Simulation summary

r²SCAN predicts that K3Li5In4 (I222) has a density of 2.94 g/cm³, a formation energy ΔEcp relative to the most competing phases of 76 meV per atom, a cohesive energy per atom of 1.88 eV/atom and a density of states at the Fermi level of 0.02 per eV per atom.
PBE predicts that Sr₃Os₂O₉ (R3̄m, no. 166) has a density of 7.23 g/cm³, a formation energy ΔEcp relative to the most competing phases of -14 meV per atom, a cohesive energy per atom of 5.48 eV/atom and a density of states at the Fermi level of 0.38 per eV per atom.
PBE gives DyRuB₄ (Cmmm, no. 65) a density of 8.36 g/cm³, a formation energy ΔEcp relative to the most competing phases of -48 meV per atom and a density of states at the Fermi level of 0.19 per eV per atom.
Experimentally, Mo3S4 (R-3) has a density of 5.2 g/cm³ (X-ray density from lattice parameters). r²SCAN gives Mo₃S₄ (R3̄, no. 148) (spin polarization neglected) a density of 5.11 g/cm³, a cohesive energy per atom of 4.89 eV/atom and a density of states at the Fermi level of 0.58 per eV per atom.
r²SCAN predicts that LiRuF₄ (I4₁md, no. 109) has a density of 4.57 g/cm³, a formation energy ΔEcp relative to the most competing phases of 36 meV per atom and a cohesive energy per atom of 4.20 eV/atom.
r²SCAN gives K₃Mn₂P₂F (Imm2, no. 44) a density of 2.80 g/cm³, a formation energy ΔEcp relative to the most competing phases of 33 meV per atom and a cohesive energy per atom of 3.30 eV/atom.
r2SCAN+rVV10 gives LaV₂Ru₂Cu (Cmcm, no. 63) a density of 8.44 g/cm³, a formation energy ΔEcp relative to the most competing phases of 40 meV per atom, a cohesive energy per atom of 5.52 eV/atom and a density of states at the Fermi level of 0.74 per eV per atom.
PBE gives LaTaO₃(TeO₃) (Cmc2₁, no. 36) (spin polarization neglected) a density of 7.09 g/cm³ and a cohesive energy per atom of 6.20 eV/atom.
When NaOCN (R3m) is measured, the density is 1.937 g/cm³ (F5_1 type). r²SCAN predicts that sodium cyanate (R3m, no. 160) has a density of 1.94 g/cm³ and a cohesive energy per atom of 5.12 eV/atom.
r²SCAN predicts that TlBiF₆ (R3̄m, no. 166) has a density of 6.32 g/cm³, a formation energy ΔEcp relative to the most competing phases of 234 meV per atom and a cohesive energy per atom of 3.29 eV/atom.
r²SCAN predicts that Ga₄AlAs₅ (R3m, no. 160) has a density of 4.96 g/cm³, a formation energy ΔEcp relative to the most competing phases of 1 meV per atom and a cohesive energy per atom of 3.42 eV/atom.
r²SCAN gives FeMoN₂ (P6₃/mmc, no. 194) a density of 7.69 g/cm³, a cohesive energy per atom of 5.37 eV/atom and a density of states at the Fermi level of 0.38 per eV per atom.
r2SCAN+rVV10 predicts that CsLa2CuS4 (C2/m) has a density of 4.40 g/cm³, a formation energy ΔEcp relative to the most competing phases of 102 meV per atom and a cohesive energy per atom of 5.07 eV/atom.
PBE gives Ti₂Sb (I4/mmm, no. 139) a density of 6.33 g/cm³, a formation energy ΔEcp relative to the most competing phases of -15 meV per atom, a cohesive energy per atom of 4.89 eV/atom and a density of states at the Fermi level of 1.00 per eV per atom.
r2SCAN+rVV10 gives MnFeGe (P4/nmm, no. 129) a density of 7.61 g/cm³, a formation energy ΔEcp relative to the most competing phases of 27 meV per atom, a cohesive energy per atom of 4.30 eV/atom and a density of states at the Fermi level of 0.48 per eV per atom.
r2SCAN+rVV10 predicts that RbInBr₂ (Pnma, no. 62) has a density of 4.27 g/cm³, a formation energy ΔEcp relative to the most competing phases of 32 meV per atom and a cohesive energy per atom of 2.95 eV/atom.
r²SCAN gives Li2PdSi2 (R-3m) a density of 3.73 g/cm³, a cohesive energy per atom of 3.60 eV/atom and a density of states at the Fermi level of 0.09 per eV per atom.
r2SCAN+U gives hexagonal samarium manganite a density of 6.40 g/cm³ and a formation energy ΔEcp relative to the most competing phases of 45 meV per atom.
r2SCAN+U+rVV10 gives Mn₃Si₂O₅(OH)₄ (P31m, no. 157) a density of 3.27 g/cm³ and a formation energy ΔEcp relative to the most competing phases of 26 meV per atom.
Experiment gives La2O2S (P-3m1) a density of 5.87 g/cm³ (293 K). PBE gives hexagonal lanthanum oxysulfide (P3̄m1, no. 164) a density of 5.69 g/cm³, a formation energy ΔEcp relative to the most competing phases of -107 meV per atom and a cohesive energy per atom of 6.71 eV/atom.
PBE gives LiPtIn₄ (I422, no. 97) a density of 8.65 g/cm³, a formation energy ΔEcp relative to the most competing phases of 39 meV per atom, a cohesive energy per atom of 3.03 eV/atom and a density of states at the Fermi level of 0.42 per eV per atom.
r²SCAN predicts that Gd₂AlGe₂ (P4/mbm, no. 127) has a density of 7.49 g/cm³, a formation energy ΔEcp relative to the most competing phases of 23 meV per atom, a cohesive energy per atom of 4.65 eV/atom and a density of states at the Fermi level of 0.34 per eV per atom.
r2SCAN+D4 gives NbBr₂Cl₂ (Immm, no. 71) a density of 3.92 g/cm³ and a formation energy ΔEcp relative to the most competing phases of -9 meV per atom.
r²SCAN predicts that BaWON₂ (P3m1, no. 156) has a density of 8.91 g/cm³ and a cohesive energy per atom of 5.99 eV/atom.